First-principles data

1. monoclinic Tc2MoV8 (C2/m), (310) facet: DFT (r2SCAN) E_surf 3.11 J/m2
2. Mg3FeO6 (P1): DFT (r2SCAN) G-modulus 52 GPa, Young's modulus 139 GPa
3. Sr3TlN (P63/mmc), (10-10) surface: r²SCAN+rVV10 work function Φ 3.09 eV
4. RhB (P-6m2): DFT (r2SCAN) G-modulus 65.9 GPa, Young's modulus 184 GPa